Sn2SiTeSe2S in Cm | DFT-PBEsol | effective mass of electrons 0.46 mₑ
HgPF6Br in P1, sheet, 1 layer | r2SCAN+D3(BJ) | effective mass of electrons 0.50 mₑ
Au4Mg2SiGeS6Se2 in Cm | DFT-r2SCAN | effective mass of electrons 0.53 mₑ
Ti2Pt2AlSb in I-42d | DFT-r2SCAN (remark: doubtful) | effective mass of electrons 0.62 mₑ
CsKNaI3 in C2/m | SOGGA | effective mass of electrons 0.32 mₑ
Mg2ZnS2Se in Cmc21 | r2SCAN+D4 | effective mass of electrons 0.23 mₑ
PbMn2Br6 in C2/m, atomically thin sheet, 2L | r2SCAN+D3(BJ) | effective mass of electrons 1.40 mₑ
BaPb2Br3I3 in P-6 | DFT (LDA) | effective mass of electrons 0.66 mₑ
Sb2SeTe2 in C2/m, atomically thin sheet, 1 monolayer | r2SCAN+D3(BJ) | effective mass of electrons 0.12 mₑ
Ba2N6BrCl in Pm | DFT (LDA) | effective mass of electrons 0.93 mₑ
GeBi2S4 in R-3m | DFT-HSE06 | effective mass of electrons 0.23 mₑ
Hf2Ti2SnS10 in C2/m, atomically thin sheet, 2L | rVV10 | effective mass of electrons 0.50 mₑ